Simulation summary

GeSn5N8 (F-43m); DFT (r2SCAN); a-axis length: 8.918 Å
L11 PtCu (R-3m); DFT-PBEsol; a-axis length: 2.697 Å; cell parameter along the c axis: 12.76 Å; crystal density: 16.02 g/cm^3; average nearest-neighbor distance: 2.636 Å; minimum atomic pair distance r_min: 2.636 Å; vs expt.: a = 2.7, c = 12.9 Å (L1_1 (rhombohedral, ordered)); PtCu (hongshiite, R-3m): density 15.63 g/cm³
ThGeSe (I4/mmm), Ga-on-Ge substitution, 1/10 substitution; DFT (r2SCAN); a-axis length: 4.060 Å; cell parameter along the c axis: 17.67 Å; average bond length at the dopant site (8 nearest neighbors): 2.983 Å; ΔV/V (per-atom volumes): 0.099 %
Na3Ag2Cl5 (C2/m), O-on-Cl substitution (site 1 of 3), 1/15 substitution; DFT-PBE; a-axis length: 6.949 Å; lattice constant b: 4.014 Å; cell parameter along the c axis: 15.99 Å; average bond length at the dopant site (6 nearest neighbors): 2.592 Å; ΔV/V (per-atom volumes): -2.693 %
YLuTa2O8 (C2); DFT (r2SCAN); a-axis length: 6.963 Å; lattice constant b: 10.91 Å; cell parameter along the c axis: 5.051 Å
SnSi3CGe3 (Cm); DFT-PBEsol; a-axis length: 12.56 Å; lattice constant b: 3.841 Å; cell parameter along the c axis: 6.626 Å; crystal density: 4.565 g/cm^3; average nearest-neighbor distance: 2.186 Å; conventional-cell β: 99.76 deg
Ga8Se5S3, two-dimensional crystal; DFT-PBEsol; a-axis length: 3.691 Å; lattice constant b: 12.77 Å; z_max − z_min of the atomic positions: 4.891 Å
yttrium platinum bismuthide (R3m), (111) biaxial strain, ε_∥ = -1.5%; DFT-PBEsol; a-axis length: 4.631 Å; cell parameter along the c axis: 11.68 Å
WRuO4 (Cmmm); DFT-PBEsol; a-axis length: 6.768 Å; lattice constant b: 6.844 Å; cell parameter along the c axis: 2.783 Å; crystal density: 8.989 g/cm^3; average nearest-neighbor distance: 1.959 Å; minimum atomic pair distance r_min: 1.927 Å
ZnCdGe2P4 (I-4); DFT-PBEsol; a-axis length: 5.571 Å; cell parameter along the c axis: 10.81 Å
Ru3Pt (Imm2); DFT (r2SCAN); a-axis length: 2.726 Å; lattice constant b: 8.657 Å; cell parameter along the c axis: 4.721 Å
trivanadium silicide (P42/mmc), (001) biaxial strain, ε_∥ = +1.5%; DFT-PBEsol; a-axis length: 4.721 Å; cell parameter along the c axis: 4.576 Å; vs expt.: unstrained V3Si (tetragonal, P42/mmc): a = 4.718, c = 4.72 Å (single crystal, 16 K, undeformed, 24.6 at% Si, pseudo-cubic cell axes, Kossel X-ray diffraction)
Ga3AsSb2 (P3m1); DFT-PBE; a-axis length: 4.292 Å; cell parameter along the c axis: 10.51 Å
In3GaS6 (R3), Ge-on-In substitution (site 3 of 3), 1/9 substitution; DFT-PBEsol; a-axis length: 6.439 Å; cell parameter along the c axis: 17.32 Å; average bond length at the dopant site (6 nearest neighbors): 2.548 Å; ΔV/V (per-atom volumes): -0.736 %
calcium digermanide (P-3m1); DFT-PBE; a-axis length: 4.071 Å; cell parameter along the c axis: 4.954 Å; crystal density: 4.328 g/cm^3; average nearest-neighbor distance: 2.735 Å; minimum atomic pair distance r_min: 2.574 Å
MoWSeTe3, two-dimensional crystal; DFT-PBEsol; a-axis length: 3.384 Å; lattice constant b: 6.099 Å; average nearest-neighbor distance: 2.666 Å; z_max − z_min of the atomic positions: 4.141 Å; average bond length from W to its 8 closest atoms: 2.744 Å; average bond length from Mo to its 8 closest atoms: 2.717 Å
Pt2SSe3 (Pm); rev-vdW-DF2; a-axis length: 4.962 Å; lattice constant b: 3.734 Å; cell parameter along the c axis: 6.465 Å; crystal density: 9.138 g/cm^3; average nearest-neighbor distance: 2.478 Å; conventional-cell β: 90.19 deg
Cd3ZnSe2Te2 (P3m1), Cu-on-Zn substitution, 1/4 substitution; DFT (r2SCAN); a-axis length: 4.377 Å; cell parameter along the c axis: 14.53 Å; average bond length at the dopant site (4 nearest neighbors): 2.546 Å; ΔV/V (per-atom volumes): -0.856 %
Na3CuO2 (C2/c), Cd-on-Na substitution (4-fold site), 1/12 substitution; DFT-PBEsol; a-axis length: 7.950 Å; lattice constant b: 10.60 Å; cell parameter along the c axis: 5.279 Å; average bond length at the dopant site (4 nearest neighbors): 2.358 Å; ΔV/V (per-atom volumes): 2.146 %
HfNbCN (R3m); DFT-PBEsol; a-axis length: 3.166 Å; cell parameter along the c axis: 15.58 Å
ZnAl2 (Immm); DFT-PBEsol; a-axis length: 2.815 Å; lattice constant b: 3.953 Å; cell parameter along the c axis: 8.469 Å
tantalum hemicarbide, film with its surfaces parallel to the (11-20) planes, ca. 8 Å thick; DFT-PBEsol; a-axis length: 5.266 Å; lattice constant b: 5.361 Å; average nearest-neighbor distance: 2.100 Å; z_max − z_min of the atomic positions: 6.089 Å
Ta2V (Fmmm); DFT-PBEsol; a-axis length: 3.213 Å; lattice constant b: 4.579 Å; cell parameter along the c axis: 13.27 Å; crystal density: 14.04 g/cm^3; average nearest-neighbor distance: 2.658 Å; minimum atomic pair distance r_min: 2.658 Å
ScCuOTe (Pmm2); DFT-PBE; a-axis length: 3.957 Å; lattice constant b: 4.109 Å; cell parameter along the c axis: 4.585 Å